Q: What does HSE06 hybrid DFT give for a nanosheet of MoS2?
A: The electron affinity is 3.9 eV.

Q: What does DFT (PBE) give for a nanosheet of Ge2SiP3?
A: The electron affinity is 4.0 eV.

Task: estimate the DFT (PBE) result for a nanosheet of NiBr2.
Answer: electron affinity 5.2 eV

Q: What does PBE+D3(BJ) give for a sheet of GeSSe (+2% biaxial strain in its plane) (remark: doubtful)?
A: The electron affinity is 5.9 eV.

Q: What does HSE06 hybrid DFT give for a sheet of Pb2Sn2I7Br (+1% biaxial strain in its plane) (remark: doubtful)?
A: The electron affinity is 3.9 eV.

Q: What does HSE06@PBE give for a nanosheet of In8Te2Se5S (+3% in-plane uniaxial strain perpendicular to the shortest lattice vector)?
A: The electron affinity is 4.1 eV.

Task: estimate the DFT (PBEsol) result for a nanosheet of ZnH2O2.
Answer: electron affinity 1.5 eV

Task: estimate the PBE+D3(BJ) result for a sheet of Sb2SSeI2 (-3% biaxial strain in its plane).
Answer: electron affinity 4.3 eV